Computed values

At the HSE06 ΔSCF on r2SCAN+rVV10 geometries level, a surface Zn atom (bonded to 3 F and O, and to Cl of the adsorbate; 1.4 Å below the adsorbate-free surface's top heavy atom) beside reacted AlCl3 (split into AlCl2 (on F and O) and Cl (on Zn)) on fluorinated wurtzite ZnO(101̄0) with 11.9 F per nm² (θ = 0.75 nm⁻²) (remark: its lab check passed, but had no case like this; the surface is metastable, as it has a lower form; other products may be lower) shows a core-level Zn 2p3/2 binding-energy shift (relative to the substrate's own line) of 0.74 eV.